r²SCAN gives Lu3O4Cl (R-3m) a volume of 15.0 Å³/atom.

HSE predicts that Sn₂InCsTe₆ (P3̄1m) has a calculated band gap of 0.44 eV.

r2SCAN+rVV10 gives Eu₂PO₃N (P3̄m1) a largest atomic moment of 6.83 μB, a magnetisation of 1.64 T, a size of the spin polarisation at Fermi level of 100 % and a lead of parallel spins over the best other order of 8 meV per magnetic atom.

r²SCAN gives Fe₄Cs₆O₉ (C2) a density of 4.89 g/cm³ and a cohesive energy of 4.23 eV/atom.

r²SCAN predicts that CrB-type GaPr has a density of Pr d states at the Fermi level of 1.07 per eV per Pr atom.

r2SCAN+rVV10 predicts that Y₇Te₈I₅ (Imm2) has a density of 4.40 g/cm³ and a cohesive energy of 4.49 eV/atom.

r²SCAN predicts that Li3Cu2Ag4Al3 (I4/mmm) has a bulk modulus of 86 GPa.

r²SCAN gives Os₂LuGe₂ (I4/mmm) an energy of formation of -0.36 eV/atom.

r²SCAN predicts that RbLi2F3 (Pbcn) has a density of 3.31 g/cm³, an energy above competing phases of 9 meV/atom and a cohesive energy of 4.15 eV/atom.

r2SCAN+rVV10 predicts that Au₂Rb₃Br (I4/mmm) has a net moment of 0.00 μB/atom.

r²SCAN gives CoO₂H₂ (C2/m) a net moment of 0.00 μB/atom.

r²SCAN gives W4Ga (R-3m) an energy of formation of 0.11 eV/atom.

r²SCAN gives Ni₃V₂Ge (P6₃/mmc) a largest atomic moment of 1.36 μB, a magnetisation of 0.65 T, a size of the spin polarisation at Fermi level of 5 % and a lead of parallel spins over the best other order of 5 meV per magnetic atom.

r²SCAN predicts that Cr₂BaSe₂ (I4/mmm) has a density of 5.70 g/cm³, an energy above competing phases of 181 meV/atom and a cohesive energy of 3.88 eV/atom.

HSEsol predicts that Zn₃K₂CsAs₃ (P6̄2m) has a calculated band gap of 1.01 eV.

GGA-PBE gives NiIr₂Si (Pnma) a calculated band gap of 0.00 eV.

GGA-PBE gives alpha-YbH₂ a calculated least direct gap of 0.33 eV.

r²SCAN predicts that KCr2H6 (I41/amd) has a largest atomic moment of 2.52 μB, a magnetisation of 0.05 T, a size of the spin polarisation at Fermi level of 23 % and a lead of parallel spins over the best other order of -2 meV per magnetic atom.

r²SCAN predicts that Ni₂LaB₂ (I4/mmm) (treated as non-magnetic) has a density of 6.86 g/cm³, a cohesive energy of 5.52 eV/atom and a states at Fermi level of 0.671 per eV per atom.

r²SCAN gives Dy4N2Se3 (C2/m) an energy of formation of -2.13 eV/atom.

r2SCAN+U predicts that NiHgO₂ (R3̄m) has a bulk modulus of 128 GPa.

r²SCAN predicts that CrTi₅Sb₂ (P4̄m2) has a density of 6.41 g/cm³, an energy above competing phases of 70 meV/atom, a cohesive energy of 4.36 eV/atom and a states at Fermi level of 1.07 per eV per atom.

r²SCAN predicts that LaCuSn (P63/mmc) has a density of 7.06 g/cm³, an energy above competing phases of -50 meV/atom, a cohesive energy of 4.36 eV/atom and a states at Fermi level of 0.17 per eV per atom.

HSE predicts that Cs2VP2 (Ibam) has a largest atomic moment of 1.40 μB and a magnetisation of 0.00 T.